DFT results

compound; case; theory; remark; result
MoOF₄_ads + Si(CH₃)₃_ads → MoOF₃_ads + SiF(CH₃)₃_ads over Mo(110); -; rev-vdW-DF2; this method puts whole depositions too far uphill; reaction energy (each species adsorbed separately) -0.04 eV
reaction Rh(hfac)(CO)2* + O* → Rh(CF3C(O)CC(CF3)O)(CO)2* + OH* on Rh(111); hfac: hexafluoroacetylacetonate; r²SCAN+rVV10//rev-vdW-DF2; "this method puts whole depositions too far uphill; the slab's lower magnetic state isn't used"; reaction energy (each species adsorbed separately) 0.58 eV
the reaction RuO3(OH)* → RuO3* + OH* on Ru(10-11); -; r²SCAN+rVV10//rev-vdW-DF2; "this method puts whole depositions too far uphill; a bond is so stretched that an adsorbate may be little more than its pieces"; reaction energy (each species adsorbed separately) -0.21 eV
the reaction SiHOCH(CH2N(CH3)2)(CH3)* → SiOCH(CH2N(CH3)2)(CH3)* + H* on Ni-terminated δ-Ni2Si(100) (axes b < a < c); -; r²SCAN+rVV10//rev-vdW-DF2; not checked against measurements; reaction energy (each species adsorbed separately) -0.25 eV
the reaction SiHCl3* → SiHCl2* + Cl* on Ru/Si-terminated CsCl-type RuSi(110); -; RPBE//rev-vdW-DF2; not checked against measurements; reaction energy (each species adsorbed separately) -0.87 eV
the reaction Ti(N(CH3)2)Cl* → Ti(N(CH3)2)* + Cl* on Al-terminated Al3Ti(110); -; optB88-vdW//rev-vdW-DF2; "this method puts whole depositions too far uphill; the program warned about an electronic state"; reaction energy (each species adsorbed separately) 0.95 eV
reaction Pt(MeCp)(CH3)3* → Pt(CH3)3* + (MeCp)* on Pt(111); -; RPBE//rev-vdW-DF2; this method puts whole depositions too far uphill; reaction energy (each species adsorbed separately) -1.66 eV
SiH₄(ads) → SiH₃(ads) + H(ads) on Si-terminated NiSi₂(111); -; r²SCAN+rVV10//rev-vdW-DF2; not checked against measurements; reaction energy (each species adsorbed separately) -0.96 eV
Si(111):F with one F per top Si; "etch step (*Si)SiF3 + F(g) → *Si• + SiF4(g) (F• breaking the last Si-Si back bond; once the site has reacted with 2 F2), 1.15 nm² cell"; r²SCAN+rVV10; "not checked against measurements; an adsorbed atom starts beneath the surface"; reaction energy (from the separated reactants to the separated products) -4.75 eV
amorphous SiBCN with 8% H (modelled as Si28B24N54C8H10); reaction B-C + H2 → B-H + H-C of one molecule with one B-C bond, lowest found in a search over such bonds; r²SCAN on r²SCAN+rVV10 geometries; "the same calculation in r2SCAN+rVV10 missed its lab check on reaction energies; the glass is a bond-switching model; this glass's gap and easiest reactions may be those of defects; the attacked bond doesn't fully break"; reaction energy (from the free gas and the empty glass, negative if favourable) -1.16 eV
non-crystalline SiO₂ with 4.1 surface OH groups per square nanometer; "reaction O-H* + Hf(MeCp)2Me2 → O-Hf(MeCp)2Me* + CH4 (Hf(MeCp)2Me2 = dimethylbis(methylcyclopentadienyl)hafnium) at a full inhibitor layer of acetic acid (bound by AcOH + OH* → C2H3O2* + H2O; 3.4 per nm²), 1.45 nm² cell"; optB88-vdW//r²SCAN+rVV10; "not checked against measurements; a spectator ligand has slipped on or left its metal; one patch of a glass that a learned potential made; the slab has a lower form"; reaction energy (from the separated reactants to the adsorbed products) -0.17 eV
hydroxylated monoclinic ZrO2(-111), with 4.5 bridging OH per nm²; "reaction [C6H6N]* + Hf(NMe2)4 → NMe2* + [C6H6N]Hf(NMe2)3* (Hf(NMe2)4 = tetrakis(dimethylamido)hafnium) at a full inhibitor layer of aniline (bound by aniline + OH* → C6H6N* + H2O; 2.3 per nm²), 1.33 nm² cell"; ωB97M-V//r²SCAN+rVV10; "not checked against measurements; in the adsorbed product the ligand only bridges to the surface"; reaction energy (from the separated reactants to the adsorbed products) -1.03 eV
clean copper (111) surface; "reaction ethanedithiol → HS* + C2H4* + HS* (in which further bonds part too; ethanedithiol = 1,2-ethanedithiol), 0.88 nm² cell"; r²SCAN+rVV10; "not checked against measurements; other bonds change too"; reaction energy (from the separated reactants to the adsorbed products) -2.58 eV
surface reaction Nb(CH₃O)* + H* → Nb* + CH₃OH* on the Si-terminated NbSi₂(101̄2) surface; -; r²SCAN+rVV10//rev-vdW-DF2; "this method puts whole depositions too far uphill; the surface itself rearranges"; reaction energy (each species adsorbed separately) 1.70 eV
SiH₃SiHSiH₃(ads) → SiH₃SiH(ads) + SiH₃(ads) on ZrSi₂(021) (Si termination, axis order c < a < b); -; optB88-vdW//rev-vdW-DF2; "not checked against measurements; a bond is so stretched that an adsorbate may be little more than its pieces"; reaction energy (each species adsorbed separately) -0.80 eV
reaction Ni(dmap)2* → Ni(dmap)* + dmap* on Ni(111); dmap: 1-dimethylamino-2-propoxide; RPBE//rev-vdW-DF2; this method puts whole depositions too far uphill; reaction energy (each species adsorbed separately) -0.57 eV
amorphous WO₃ with 4.1 OH/nm² (model of the native oxide on W); "reaction O-[C5H13O2Si]* + Hf(NMe2)4 → O-Hf(NMe2)3* + [C5H13O2Si]NMe2 (Hf(NMe2)4 = tetrakis(dimethylamido)hafnium) at a full inhibitor layer of trimethoxy(propyl)silane (bound by Si(nPr)(OMe)3 + H* → SiC5H13O2* + CH4O; 2.0 per nm²), 1.46 nm² cell"; HSE06-D3(BJ)//r²SCAN+rVV10; "not checked against measurements; its electronic state is in doubt; one patch of a glass that a learned potential made"; reaction energy (from the separated reactants to the separated products) -0.30 eV
bare (101̄0) surface of GaN; etch step HBr(g) → Br (on 1 Ga) + H (on 1 N) (HBr splitting its H-Br bond, starting over Ga and N), 0.99 nm² cell; r²SCAN+rVV10; not checked against measurements; reaction energy (from the separated reactants to the product) -3.30 eV
clean (0001) surface of cobalt; etch step ClF3(g) → Cl (on 3 Co) + 3 F (each on 3 Co) (ClF3 breaking its Cl-F bond), 0.84 nm² cell; r²SCAN+rVV10; not checked against measurements; reaction energy (from the separated reactants to the product) -10.84 eV
the reaction HBr* + O* → OH* + Br* on W(110); -; optB88-vdW//rev-vdW-DF2; not checked against measurements; reaction energy (each species adsorbed separately) -1.17 eV
boron-doped amorphous silica (4 B per 15 Si, Si₃₀B₈O₇₂ supercell); reaction Si-O + HF → Si-F + H-O of one molecule with one Si-O bond, mean over 3 typical bonds; PBE0-D3(BJ) on r²SCAN+rVV10 geometries; "the same calculation in r2SCAN+rVV10 missed its lab check on reaction energies; the glass is a bond-switching model"; reaction energy (from the free gas and the empty glass, negative if favourable) 0.27 eV
reaction Mo(CH3C(CH2)(CH3)N)((CH3)3CN)* → Mo((CH3)3CN)* + CH3C(CH2)(CH3)N* on Si-terminated tetragonal MoSi2(112); -; rev-vdW-DF2; "this method puts whole depositions too far uphill; the surface itself rearranges"; reaction energy (each species adsorbed separately) -0.04 eV
hydroxylated α-Al2O3(0001), with 15.3 bridging OH per nm²; "reaction O-H* + O-TiCl3* → (O)2TiCl2* + HCl (later ligand exchange; following O-H* + TiCl4 → O-TiCl3* + HCl; the grafted Ti is bonded to one O and two OH of the surface), 1.37 nm² cell"; HSE06-D3(BJ)//r²SCAN+rVV10; not checked against measurements; "reaction energy (to the separated products) 1.32 eV; reaction energy (to the adsorbed products, before desorption) 0.73 eV; desorption energy of the gaseous product 0.59 eV"
decomposition of chemisorbed or physisorbed Ti(NH₃)I₃ to surface-bound Ti(NH₃)I₂ and I on N/Ti-terminated TiN(100); -; RPBE//rev-vdW-DF2; this method puts whole depositions too far uphill; reaction energy (each species adsorbed separately) 0.21 eV